At the r2SCAN, with independent particles level, 413 MAX phase Ti4AlN3 shows a 365 nm k value of the film of 2.07 and a Re(ñ) of the film at 365 nm of 1.81.
At the an optimally tuned hybrid (PBE-based) level, Zr7Ba2O16 (R-3) shows a tuned short-range exact-exchange admixture of 25.0 % and a spread of the Wannier function used for tuning of 1.45 Å².